Calculated properties

V_O–F complex near the o-Hf₀.₅Zr₀.₅O₂(100)/a-SiO₂ interface, in o-Hf₀.₅Zr₀.₅O₂, 0.3 Å away from interface 1
functional: r2SCAN
remark: one site in one model; not checked against measurements
binding energy (positive if bound) relative to interstitial F 5.9 Å into the amorphous SiO2 (Fermi level at the VBM of orthorhombic Hf0.5Zr0.5O2): 3.06 eV